gaseous Sr(OtBu)2; PBE0-D3(BJ); permanent dipole moment: 4.19 D; HOMO level: -6.32 eV; calculated frontier orbital energy gap: 4.92 eV; zero-point vibrational energy: 652.4 kJ mol⁻¹; molar entropy under standard conditions of pressure, 298 K: 545 J/(mol K); harmonic vibrational frequency of the most intense IR band: 1243 cm-1
gaseous C14H36N8Si (SMILES CN(C)C(=N[Si](N=C(N(C)C)N(C)C)(N(C)C)N(C)C)N(C)C), from the crystal with space group P21/c, 4 formula units per primitive cell, hypothetical packing copied from the Ge analogue; rev-vdW-DF2; total dipole moment: 4.61 D; average Si-N bond distance: 1.728 angstrom
gaseous GeEtCl3; PBE0-D3(BJ); permanent dipole moment: 3.05 D; HOMO level: -8.92 eV; calculated frontier orbital energy gap: 7.58 eV; zero-point vibrational energy: 183.9 kJ mol⁻¹; molar entropy under standard conditions of pressure, 298 K: 403 J/(mol K); harmonic vibrational frequency of the most intense IR band: 432 cm-1
gaseous Al(CH3CH(CH2)CH3)2(Me-amd), Me-amd: N,N'-dimethylacetamidinate; PBE0-D3(BJ); permanent electric dipole moment: 3.49 D; HOMO energy: -6.30 eV; calculated HOMO-LUMO gap (E_LUMO − E_HOMO): 5.90 eV; ZPE: 983.0 kJ mol⁻¹; molar entropy in the standard state at 298 K: 630 J/(mol K)
gaseous W(O)Et4; PBE0-D3(BJ); permanent dipole moment: 2.50 D; HOMO level: -6.76 eV; calculated frontier orbital energy gap: 4.95 eV; zero-point vibrational energy: 689.1 kJ mol⁻¹; molar entropy under standard conditions of pressure, 298 K: 524 J/(mol K); harmonic vibrational frequency of the most intense IR band: 1030 cm-1
gaseous HNC, name: hydrogen isocyanide; ωB97M-V without VV10//ωB97X-D3(BJ); total dipole moment: 3.05 D; mean electronic polarisability at zero frequency: 2.73 Å³
neutral Ca atom interacting with a neutral Rh atom in vacuum, positive sign corresponds to δ+ on Rh, lowest electronic state obtained; scalar-relativistic r²SCAN; dipole moment at a separation of 2 Å: -3.57 D
gaseous PO2Cl, name: chlorodioxophosphorus; ωB97M-V without VV10//ωB97X-D3(BJ); total dipole moment: 2.26 D
gaseous GeCl4(SMe2); PBE0-D3(BJ); permanent dipole moment: 1.90 D; HOMO level: -6.46 eV; calculated frontier orbital energy gap: 4.04 eV; zero-point vibrational energy: 216.0 kJ mol⁻¹; molar entropy under standard conditions of pressure, 298 K: 502 J/(mol K); harmonic vibrational frequency of the most intense IR band: 455 cm-1
gaseous GaMe2(O2CH), name: (formato)dimethylgallium; ωB97M-V without VV10//ωB97X-D3(BJ); total dipole moment: 0.30 D
gaseous SiBr2, name: dibromosilylene; ωB97M-V without VV10//ωB97X-D3(BJ); total dipole moment: 1.04 D; mean electronic polarisability at zero frequency: 11.1 Å³
neutral Li atom interacting with a neutral Co atom in vacuum, positive sign corresponds to δ+ on Co, lowest electronic state obtained; scalar-relativistic r²SCAN; dipole moment at a separation of 0.07 Å: 1.40 D; dipole moment at a separation of 0.1 Å: 1.62 D; dipole moment at a separation of 0.125 Å: 1.71 D; dipole moment at a separation of 0.15 Å: 1.75 D; dipole moment at a separation of 0.2 Å: 1.80 D; dipole moment at a separation of 0.25 Å: 1.89 D
gaseous RhH(hfac)(NH2)(CO), hfac: hexafluoroacetylacetonate; ωB97X-D3(BJ); permanent dipole moment: 1.84 D
gaseous Pt(dmap)2, dmap: 1-dimethylamino-2-propoxo; PBE0-D3(BJ); permanent dipole moment: 0.53 D; HOMO level: -4.74 eV; calculated frontier orbital energy gap: 4.51 eV; zero-point vibrational energy: 912.3 kJ mol⁻¹; molar entropy under standard conditions of pressure, 298 K: 550 J/(mol K); harmonic vibrational frequency of the most intense IR band: 3028 cm-1
gaseous ZrCl3(NHMe); PBE0-D3(BJ); permanent dipole moment: 3.28 D; HOMO level: -7.83 eV; calculated frontier orbital energy gap: 5.73 eV; zero-point vibrational energy: 149.7 kJ mol⁻¹; molar entropy under standard conditions of pressure, 298 K: 422 J/(mol K); harmonic vibrational frequency of the most intense IR band: 419 cm-1
neutral Te atom interacting with a neutral Ta atom in vacuum, positive sign corresponds to δ+ on Ta, lowest electronic state obtained; scalar-relativistic r²SCAN; dipole moment at a separation of 0.4 Å: 1.23 D; dipole moment at a separation of 0.45 Å: 3.50 D; dipole moment at a separation of 0.5 Å: 0.44 D; dipole moment at a separation of 0.6 Å: 1.99 D; dipole moment at a separation of 0.7 Å: 0.82 D; dipole moment at a separation of 0.8 Å: 0.21 D
gaseous CH3NC(CH3)NCO; PBE0-D3(BJ); permanent electric dipole moment: 0.52 D; HOMO energy: -7.72 eV; calculated HOMO-LUMO gap (E_LUMO − E_HOMO): 7.17 eV; ZPE: 264.4 kJ mol⁻¹; molar entropy in the standard state at 298 K: 359 J/(mol K)
gaseous Si(OCH3)2(CH2CH2CH3)(OSiH2OSiH2OH); ωB97X-D3(BJ); permanent dipole moment: 2.82 D
gaseous [Ge(OtBu)2]2; PBE0-D3(BJ); permanent dipole moment: 0.01 D; HOMO level: -5.86 eV; calculated frontier orbital energy gap: 5.39 eV; zero-point vibrational energy: 1324.1 kJ mol⁻¹; molar entropy under standard conditions of pressure, 298 K: 783 J/(mol K); harmonic vibrational frequency of the most intense IR band: 1224 cm-1
gaseous InBr; PBE0-D3(BJ); permanent dipole moment: 3.50 D; HOMO level: -7.09 eV; calculated frontier orbital energy gap: 5.20 eV; zero-point vibrational energy: 1.3 kJ mol⁻¹; molar entropy under standard conditions of pressure, 298 K: 260 J/(mol K); harmonic vibrational frequency of the most intense IR band: 217 cm-1
gaseous Hf(CH2SiH2CH2SiH2CH3)(MeCp)2(CH3); ωB97X-D3(BJ); permanent dipole moment: 2.41 D
gaseous Hf(SiH3)Cl3; PBE0-D3(BJ); permanent dipole moment: 0.63 D; HOMO level: -7.77 eV; calculated frontier orbital energy gap: 5.34 eV; zero-point vibrational energy: 71.6 kJ mol⁻¹; molar entropy under standard conditions of pressure, 298 K: 410 J/(mol K); harmonic vibrational frequency of the most intense IR band: 836 cm-1
gaseous Ru(cyclo[CH2CHCHCHCHCH])(C6H6); ωB97X-D3(BJ); permanent dipole moment: 1.59 D
gaseous CH3CH(CH3)CH3; PBE0-D3(BJ); permanent electric dipole moment: 0.14 D; HOMO energy: -8.97 eV; calculated HOMO-LUMO gap (E_LUMO − E_HOMO): 8.84 eV; ZPE: 345.4 kJ mol⁻¹; molar entropy in the standard state at 298 K: 293 J/(mol K)